1. pre-reaction complex in the gas-phase reaction of MoCl5 with Si(OH)(NH2)3 to give Mo(OSi(NH2)3)Cl4 and HCl, doublet; second reactant: a molecular model of a silanol on nitride; surface modeled: silicon nitride: PW6B95-D3(BJ)//ωB97X-D3(BJ) (remark: not checked against measurements) ΔH(298 K) relative to separated reactants -79.0 kJ/mol
2. NbH(CH3O)4···CH3OSiH2SiH3 product complex formed by gas-phase ligand exchange between Nb(CH3O)5 and Si2H6, singlet: PBE0-D3(BJ)//ωB97X-D3(BJ) (remark: not checked against measurements) ΔH(298 K) relative to separated reactants -4.9 kJ/mol
3. the reactant complex of the gas-phase ligand exchange In(CH3)3 + Al(CH3)2Cl → In(CH3)2Cl + Al(CH3)3, singlet: PW6B95-D3(BJ)//ωB97X-D3(BJ) (remark: not checked against measurements) ΔH(298 K) relative to separated reactants -64.2 kJ/mol
4. intermediate of the gas-phase reaction CoCp(CO)2 + Si(CH3)(OSiH3)3 → Co(CH3)(CO)2 + Si(OSiH3)3(cyclo[CHCHCHCHCH]), singlet, whose only reacting bonds are the old Co-C and the new Co-C; second reactant: a molecular model of a methyl; surface modeled: a low-k organosilicate: ωB97M-V//ωB97X-D3(BJ) (remark: not checked against measurements) ΔH(298 K) relative to separated reactants 192.2 kJ/mol
5. reactant complex of the gas-phase reaction Hf(CH3)2Cp2 + Si(OH)(OSiH3)3 → Hf(CH3)Cp2(OH) + Si(CH3)(OSiH3)3, singlet; second reactant: a molecular model of a lone silanol; surface modeled: silica: r2SCAN-D4//ωB97X-D3(BJ) (remark: not checked against measurements) ΔH(298 K) relative to separated reactants -28.1 kJ/mol
6. product complex of the gas-phase protolysis Mo(CH2CHCH2)Cp(CO)2 + HCl → MoCpCl(CO)2 + CH3CHCH2, singlet: PBE0-D3(BJ)//ωB97X-D3(BJ) (remark: not checked against measurements) ΔH(298 K) relative to separated reactants -71.4 kJ/mol
7. prereaction complex for gas-phase formation of BCl2NH2 and HCl from BCl3 and NH3 by protonolysis, singlet: ωB97M-V//ωB97X-D3(BJ) (remark: not checked against measurements) ΔH(298 K) relative to separated reactants -101.5 kJ/mol
8. encounter complex of RhCl(PF3) and CH4 en route to the oxidative-addition product RhH(CH3)Cl(PF3) in the gas phase, triplet: ωB97M-V//ωB97X-D3(BJ) (remark: not checked against measurements; a structure keeps a stray imaginary mode) ΔH(298 K) relative to separated reactants -12.5 kJ/mol
9. reactant complex of the gas-phase ligand exchange RuCp2 + AlCl3 → RuCpCl + AlCpCl2, singlet: ωB97M-V//ωB97X-D3(BJ) (remark: not checked against measurements) ΔH(298 K) relative to separated reactants -62.4 kJ/mol
10. product complex of the gas-phase ligand exchange Nb((CH3)3CN)(N(CH3)2)3 + AlCl3 → Nb((CH3)3CN)(N(CH3)2)2Cl + Al(N(CH3)2)Cl2, singlet: r2SCAN-D4//ωB97X-D3(BJ) (remark: not checked against measurements) ΔH(298 K) relative to separated reactants -249.3 kJ/mol
11. prereaction complex for gas-phase formation of Cu(CH3O) and HI from CuI and CH3OH by protonolysis, singlet: PW6B95-D3(BJ)//ωB97X-D3(BJ) (remark: not checked against measurements) ΔH(298 K) relative to separated reactants -99.4 kJ/mol
12. the reactant complex of the gas-phase reaction Ru(C2H5)Cp(CO) + HOSiH2OSiH2OH → RuH(OSiH2OSiH2OH)(C2H5)Cp(CO), singlet; second reactant: a molecular model of a pair of neighbouring silanols; surface modeled: silica: ωB97M-V//ωB97X-D3(BJ) (remark: not checked against measurements) ΔH(298 K) relative to separated reactants -41.9 kJ/mol
13. reactant complex of the gas-phase reaction Si(CH3)3(NHSi(CH3)3) + Si(OH)(CH3)(OSiH3)2 → Si(CH3)(OSiH3)2(OSi(CH3)3) + Si(CH3)3(NH2), singlet; second reactant: a molecular model of a silanol beside a methyl; surface modeled: a low-k organosilicate: PW6B95-D3(BJ)//ωB97X-D3(BJ) (remark: not checked against measurements) ΔH(298 K) relative to separated reactants -41.2 kJ/mol
14. product complex of the gas-phase ligand exchange Ti(N(CH3)2)4 + Al(CH3)3 → Ti(N(CH3)2)3(CH3) + Al(N(CH3)2)(CH3)2, singlet: PW6B95-D3(BJ)//ωB97X-D3(BJ) (remark: not checked against measurements) ΔH(298 K) relative to separated reactants -114.4 kJ/mol
15. exit-channel complex of the gas-phase MoCl4 + Si2H6 → Mo(SiH3)Cl3 + SiH3Cl silylation, triplet: r2SCAN-D4//ωB97X-D3(BJ) (remark: not checked against measurements) ΔH(298 K) relative to separated reactants 0.5 kJ/mol
16. an intermediate of the gas-phase ligand exchange RhCl(CO)2 + SiH2Cl2 → RhH(CO)2 + SiHCl3, singlet, whose only reacting bonds are the old Rh-Cl and the new Rh-H: PBE0-D3(BJ)//ωB97X-D3(BJ) (remark: not checked against measurements) ΔH(298 K) relative to separated reactants -90.0 kJ/mol
17. intermediate species in the formation of MoH(BH2O)Cl3 from MoOCl3 and BH3 by gas-phase addition, doublet, with both the old and the new bonds: PBE0-D3(BJ)//ωB97X-D3(BJ) (remark: not checked against measurements) ΔH(298 K) relative to separated reactants -88.7 kJ/mol
18. reactant complex of the gas-phase reaction Ru(dmbd)(CO)2 + cyclo[NHSiH2NHSiH2] → RuH(cyclo[NSiH2NHSiH2])(dmbd)(CO)2, singlet; second reactant: a molecular model of a silazane ring of two Si; surface modeled: silicon nitride; dmbd: 2,3-dimethylbutadiene: PW6B95-D3(BJ)//ωB97X-D3(BJ) (remark: not checked against measurements; a structure keeps a stray imaginary mode) ΔH(298 K) relative to separated reactants -115.8 kJ/mol
19. AlH(CH3)Cl···SiHCl2CH3 product complex formed by gas-phase ligand exchange between Al(CH3)2Cl and SiH2Cl2, singlet: ωB97M-V//ωB97X-D3(BJ) (remark: not checked against measurements) ΔH(298 K) relative to separated reactants -49.3 kJ/mol
20. intermediate species formed as MoO2I2 and N2H4 undergo gas-phase protonolysis to MoO2(NH2NH)I and HI, singlet, whose only reacting bonds are the old H-N and the new Mo-N: PW6B95-D3(BJ)//ωB97X-D3(BJ) (remark: not checked against measurements) ΔH(298 K) relative to separated reactants 3.7 kJ/mol
21. the reactant complex of the gas-phase reaction MoOF4 + Si(CH3)(OSiH3)3 → MoO(CH3)F3 + SiF(OSiH3)3, singlet; second reactant: a molecular model of a methyl; surface modeled: a low-k organosilicate: PBE0-D3(BJ)//ωB97X-D3(BJ) (remark: not checked against measurements) ΔH(298 K) relative to separated reactants -51.6 kJ/mol
22. ligand-exchange intermediate for Ta(CH3)3Cl2(g) + AlH3(g) → TaH(CH3)3Cl(g) + AlH2Cl(g), singlet, with both the old and the new bonds: r2SCAN-D4//ωB97X-D3(BJ) (remark: not checked against measurements) ΔH(298 K) relative to separated reactants -88.5 kJ/mol
23. an intermediate of the gas-phase ligand exchange Cu(iPr-amd) + Al(CH3)2Cl → CuCl + Al(iPr-amd)(CH3)2, singlet, with both the old and the new bonds; iPr-amd: N,N'-diisopropylacetamidinate: r2SCAN-D4//ωB97X-D3(BJ) (remark: not checked against measurements) ΔH(298 K) relative to separated reactants -255.5 kJ/mol
24. an intermediate of the gas-phase insertion Co(tmeda)Cl2 + SiH2 → Co(SiH2Cl)(tmeda)Cl, quartet, with both the old and the new bonds, off the path; tmeda: tetramethylethylenediamine: PW6B95-D3(BJ)//ωB97X-D3(BJ) (remark: not checked against measurements) ΔH(298 K) relative to separated reactants -113.6 kJ/mol
25. entrance complex for the MoF4 + HF abstraction channel of the gas-phase H + MoF5 reaction, triplet: r2SCAN-D4//ωB97X-D3(BJ) (remark: not checked against measurements) ΔH(298 K) relative to separated reactants 0.7 kJ/mol
26. Nb(CH3)Br4···Al(CH3)2Br product complex formed by gas-phase ligand exchange between NbBr5 and Al(CH3)3, singlet: ωB97M-V//ωB97X-D3(BJ) (remark: not checked against measurements) ΔH(298 K) relative to separated reactants -126.7 kJ/mol
27. pre-reaction adduct Mo(CO)5·SiH3OH that goes on to form MoH(OSiH3)(CO)5 in the gas phase, singlet; second reactant: a molecular model of a lone silanol, in its smallest model; surface modeled: silica: r2SCAN-D4//ωB97X-D3(BJ) (remark: not checked against measurements) ΔH(298 K) relative to separated reactants -78.7 kJ/mol
28. entrance complex for the Ga(CH2)(CH3)2 + H2 abstraction channel of the gas-phase H + Ga(CH3)3 reaction, doublet: PW6B95-D3(BJ)//ωB97X-D3(BJ) (remark: not checked against measurements) ΔH(298 K) relative to separated reactants -38.9 kJ/mol
29. ligand-exchange intermediate for TaI5(g) + AlCl3(g) → TaClI4(g) + AlCl2I(g), singlet, with both the old and the new bonds: PBE0-D3(BJ)//ωB97X-D3(BJ) (remark: not checked against measurements) ΔH(298 K) relative to separated reactants -96.5 kJ/mol
30. reactant complex of the gas-phase ligand exchange Sc(MeCp)3 + AlH3 → ScH(MeCp)2 + AlH2(MeCp), singlet: ωB97M-V//ωB97X-D3(BJ) (remark: not checked against measurements) ΔH(298 K) relative to separated reactants -73.0 kJ/mol
31. product complex of the gas-phase reaction SiCl3(CH2CH2CH3) + Si(OH)(NH2)3 → Si(NH2)3(OSiCl2(CH2CH2CH3)) + HCl, singlet; second reactant: a molecular model of a silanol on nitride; surface modeled: silicon nitride: ωB97M-V//ωB97X-D3(BJ) (remark: not checked against measurements) ΔH(298 K) relative to separated reactants -78.6 kJ/mol
32. the product complex of the gas-phase reaction Al(CH3CH(CH3)O)(CH3)2 + SiF(OH)(OSiH3)2 → Al(OSiF(OSiH3)2)(CH3)2 + CH3CH(CH3)OH, singlet; second reactant: a molecular model of a silanol beside a fluoride; surface modeled: silica: r2SCAN-D4//ωB97X-D3(BJ) (remark: not checked against measurements) ΔH(298 K) relative to separated reactants -150.1 kJ/mol